Calculated properties

tetragonal ZnSrAsF [P4/nmm] was studied in r2SCAN with spin–orbit coupling, where its r2SCAN band gap with spin-orbit coupling equals 0.99 eV.

Within r2SCAN with spin–orbit coupling, orthorhombic Ca5Si2As6 [Pbam] is found to have a r2SCAN band gap with spin-orbit coupling of 0.45 eV.

Rb4SeS [R-3m] was studied in r2SCAN with spin–orbit coupling, where its r2SCAN band gap with spin-orbit coupling equals 2.25 eV.

Within r2SCAN with spin–orbit coupling, trigonal AcTlTeO6 [P-31c] is found to have a r2SCAN band gap with spin-orbit coupling of 2.46 eV.

Within r2SCAN with spin–orbit coupling, orthorhombic Rb2BiMoO8P [Ibca] is found to have a r2SCAN band gap with spin-orbit coupling of 3.61 eV.

Within r2SCAN with spin–orbit coupling, trigonal Cs3Cd2SnCl9 (cesium cadmium tin chloride) [P-3m1] is found to have a r2SCAN band gap with spin-orbit coupling of 1.77 eV.

ZnPdTeO6 [P-31c] was studied in r2SCAN with spin–orbit coupling, where its r2SCAN band gap with spin-orbit coupling equals 1.91 eV.

Within r2SCAN with spin–orbit coupling, tetragonal K2LiN3H6 [P4_2/m] is found to have a r2SCAN band gap with spin-orbit coupling of 2.70 eV.